{"formula": "cubic scandium trialuminide", "sg": "Pm3̄m", "case": "Mn atom occupying an Al lattice site, Δμi ≤ 0 and vacancy E_f ≥ 0 as the only bounds on the rich limits, no limits from other compounds", "xc": "RPBE on r2SCAN geometries", "remark": "not checked against measurements", "heat of solution of bulk manganese at the Al-rich limit [eV]": 0.36, "heat of solution of bulk manganese at the Sc-rich limit [eV]": -0.22}
{"formula": "cubic copper", "sg": "Fm3̄m", "case": "Si impurity on the (111) surface, stepped (332) slab, no reconstruction, step type: B (close-packed, triangular microfacet), terrace width: 11.7 Å, coverage: 1 Si per 7.6 Å of step, adatom site: terrace hcp", "xc": "PBEsol", "remark": "converged only to about 0.04 eV", "WF shift vs. the pristine surface [eV]": 0.02}
{"formula": "CH2NHC adsorbed on Si-terminated CoSi2(111)", "xc": "rev-vdW-DF2", "remark": "this method missed its lab check", "E_f [CH₄(g)/NH₃(g)/H₂(g) reference] [eV]": 2.73}
{"formula": "atomic Cl adsorbed on hydroxylated monoclinic ZrO2(-111), with 4.5 bridging OH per nm²", "case": "coverage 0.75 per nm²", "xc": "HSE06-D3//r2SCAN+rVV10", "remark": "not checked against measurements", "adsorption energy E_ads (negative = exothermic) [eV]": -1.51, "adsorption energy using one-half the total energy of free Cl₂ as the zero [eV]": -0.20}
{"formula": "the reaction CH2* + O* → CH* + OH* on Ru(0001)", "xc": "r2SCAN+rVV10//rev-vdW-DF2", "remark": "not checked against measurements", "reaction energy with each species adsorbed separately [eV]": 0.15}
{"formula": "P on Se's site in free-standing monolayer 1T-SnSe2", "xc": "dielectric-dependent range-separated hybrid r2SCAN", "most stable charge state for EF at midgap [e]": 1, "most positive thermodynamically stable charge [e]": 1, "lowest thermodynamically stable charge state [e]": -1}
{"formula": "hexagonal silicon carbide", "sg": "P6₃mc", "case": "(0001) double Shockley stacking fault (6,2), polytype 4H, Zhdanov indices towards the silicon face, free electron carrier density 2×10²⁰ cm^-3", "xc": "r2SCAN", "normal displacement across the fault (positive for expansion) [Å]": -0.021}
{"formula": "PH₂ adsorbate on Ir(111)", "xc": "optB88-vdW//rev-vdW-DF2", "remark": "the same calculation in rev-vdW-DF2 missed its lab check", "ΔE_form (ref. PH₃(g) and H₂(g)) [eV]": -2.08}
{"formula": "P21/c monoclinic HfO₂ with 6.25% La and 6.25% Al cation-site substitution and 3.12% compensating O-site vacancies", "case": "zero stress, one Hf₂₈La₂Al₂O₆₂ special quasirandom structure (SQS)", "xc": "HSE06", "remark": "not checked against measurements", "calculated bandgap (counting any defect levels) [eV]": 5.8}
{"formula": "aqueous wet-etch step in which two HF together break the Ge-Si bond of the SiGe model GeH₂(SiH₃)-SiH₃", "case": "reactants plus 3 explicit H2O, preformed etchant complex conc. 1 M, direct non-adduct route", "xc": "ωB97M-V/SMD//B3LYP-D4", "remark": "this method missed its lab check; ωB97M-V's barriers for Ge and SiGe are far above those from measured etch rates", "gas-phase electronic energy component of the Gibbs free energy of activation at 25 °C [kJ mol⁻¹]": 190.9, "continuum solvation correction ΔΔG_solv to the free-energy barrier at 25 °C [kJ mol⁻¹]": -57.4, "zero-point component ΔE_ZPE of the Gibbs activation energy at 25 °C [kJ mol⁻¹]": -3.4, "thermal enthalpy contribution to the Gibbs free energy of activation at 25 °C [kJ mol⁻¹]": 2.6, "contribution of the entropy of activation to ΔG‡ at 25 °C (−TΔS‡) [kJ mol⁻¹]": 46.1}
{"formula": "an isolated pair of neutral P and Kr atoms", "case": "lowest electronic state found, relative to the separate atoms", "xc": "scalar-relativistic PBE0", "remark": "not checked against measurements", "interatomic potential energy U(r) at r = 0.2 Å [eV]": 10123.7, "interatomic potential energy U(r) at r = 0.25 Å [eV]": 6249.6, "interatomic potential energy U(r) at r = 0.3 Å [eV]": 4060.9, "interatomic potential energy U(r) at r = 0.35 Å [eV]": 2778.8, "interatomic potential energy U(r) at r = 0.4 Å [eV]": 1992.1, "interatomic potential energy U(r) at r = 0.45 Å [eV]": 1478.0}
{"formula": "Ge dangling bond back-bonded to three Ge atoms near the GeO₂/Ge(001) interface", "case": "1.5 Å into the Ge from interface 2, total charge 0, reaction: Ge• + H2 → Ge-H + H", "xc": "r2SCAN", "remark": "one path at one site in one model; the released atom ends up bonded, not free; not checked against measurements", "ETS − E(DB⁰) − E(H₂, gas) [eV]": 1.01, "E(separated products) − E(separated reactants) [eV]": 1.57}
{"formula": "TaSi₂-on-TaSi₂(101̄2) thermal ALD (Si termination, Ta(N(CH₃)₂)5 first, SiHCl₃ second, H₂ third)", "case": "doses: 10 Pa for 2 s then 100 Pa for 10 s then 100 Pa for 10 s, with 5 s purges", "xc": "a mean-field microkinetic model on optB88-vdW//rev-vdW-DF2 (worse than guessing on published processes)", "remark": "this model missed its lab check; the model has no sink for the precursor's carbon, so any that stays limits growth; saturation is unsure, as dense layers rebuild the surface; no growth of TaSi2, with solid TaC favoured; that may be false, as this functional puts deposition too far uphill; not yet steady", "net Si deposition per ALD cycle at 100 °C [atoms/nm²]": -0.014, "net Ta deposition per ALD cycle at 100 °C [atoms/nm²]": 0.00}
{"formula": "Mo(111): MoO(acac)* -> MoO* + acac*", "case": "acac: acetylacetonate", "xc": "RPBE//rev-vdW-DF2", "remark": "only an estimate, as no saddle converged", "activation energy from the adsorbed reactant [eV]": 0.75}
{"formula": "low-density a-SiO₂", "case": "one N2 molecule, at one supercell's bottleneck, ringed by 9 Si and 9 O atoms and centred 2.59 Å from the nearest atom of the empty host, with a closest N–O contact of 2.79 Å", "xc": "rev-vdW-DF2 on r2SCAN+rVV10 geometries", "remark": "not checked against measurements; the glass is a bond-switching model; one of the path's saddles is unconfirmed, so the barrier may be too low", "bottleneck energy of the easiest permeation path through the glass, relative to the permeant in vacuum [eV]": 0.02, "migration barrier from the lowest-energy site to the highest saddle point on the most favorable path through the glass [eV]": 0.25}
{"formula": "amorphous oxide with a metal composition of In:Ga:Zn = 4:2:3", "case": "Ga atom (bonded to 4 O; 3.48 Å from the defect) at interstitial H (charge +1; as a hydroxyl; nearest metals In at 2.7 Å, Ga at 2.7 Å, In at 2.8 Å, In at 2.8 Å and Ga at 3.2 Å)", "xc": "HSE06 on r2SCAN geometries", "remark": "such values missed their lab check; a learned potential made the glass", "⁷¹Ga quadrupole coupling constant (C_Q) [MHz]": 15.1}
{"formula": "3C-SiC (F-43m) with Sn on 1.56% of the C sites (7.6×10²⁰ cm⁻³)", "case": "periodic array of neutral dopants, at the undoped r2SCAN lattice, no spin-orbit coupling", "xc": "r2SCAN", "remark": "not checked against measurements", "dopant scattering strength for electrons 0.00 eV from the band edge at scattering vector 1.44 Å⁻¹, as rms matrix element times cell volume [eV Å³]": 95}
{"formula": "low-density a-InGaZnO₄ (ρ = 4.75 g/cm³)", "case": "O atom (bonded to 2 Ga and 1 Zn; 2.81 Å from the defect) at an O vacancy holding one H (charge -1; as H on metal; the missing O was bonded to 1 Ga and 2 Zn; nearest metals Ga at 1.8 Å, Zn at 2.3 Å, Zn at 2.7 Å, In at 3.1 Å and Ga at 3.8 Å)", "xc": "LAK on r2SCAN geometries", "remark": "such values missed their lab check; a learned potential made the glass; metals trap two of the electrons, and in HSE06 such forms are almost never as stable as charge +1", "oxygen-17 quadrupolar coupling C_Q [MHz]": 5.04}
{"formula": "gaseous IrI2", "xc": "PBE0-D3(BJ)", "remark": "spin-orbit coupling is treated only roughly", "dipole moment of the molecule, μ [D]": 0.00, "HOMO energy, E_HOMO [eV]": -7.50, "calculated frontier orbital energy gap [eV]": 3.10, "ZPE [kJ mol⁻¹]": 3.0, "standard entropy S° at 298 K [J/(mol K)]": 325, "harmonic wavenumber of the strongest infrared band [cm-1]": 250}
{"formula": "gas-phase dissociative electron attachment e⁻ + InMe2(NHMe) → InMe(NHMe) + CH3⁻", "xc": "PBE0-D3(BJ)//ωB97X-D3(BJ)", "remark": "not checked against measurements", "thermodynamic threshold energy at 0 K [eV]": 2.70}
{"formula": "gaseous Mn(allyl)", "case": "name: (allyl)manganese", "xc": "ωB97M-V without VV10//ωB97X-D3(BJ)", "permanent dipole moment (PDM) [D]": 0.52}
{"formula": "bixbyite indium(III) oxide", "sg": "Ia3̄", "case": "Li atom occupying an In lattice site, charge 0, on the In site with 6 O at 2.13 to 2.23 Å, atom: O with 1 O at 1.51 Å, 1 Li at 2.10 Å and 2 In at 2.32 to 2.36 Å, 2.1 Å from the defect", "xc": "r2SCAN ΔSCF", "remark": "such values missed their lab check", "O 1s core-level binding energy shift from the defect-free crystal [eV]": 1.80, "O 1s initial-state CLS vs. defect-free bulk [eV]": 1.61, "screening contribution to the O 1s binding-energy shift with respect to the pristine crystal [eV]": 0.19}
{"formula": "clean Ag(100)", "case": "lateral cell area of 1.33 nm²", "xc": "r2SCAN+rVV10", "work function [eV]": 4.28}
{"formula": "layered hexagonal (held flat) AlN with Zn on 8.33% of the cation sites and Ti on 8.33% of the cation sites", "case": "stress-free, one quasi-random Al40Zn4Ti4N48 cell", "xc": "r2SCAN+rVV10", "average Bader charge of Al [e]": 2.52, "average Bader charge of Zn [e]": 1.16, "average Bader charge of Ti [e]": 2.07, "average Bader charge of N [e]": -2.37}